Simulation summary

According to DFT-HSE06, Fe2(C2H10N2)(SO4)2F2·2H2O in P-1 has a calculated bandgap of 4.38 eV.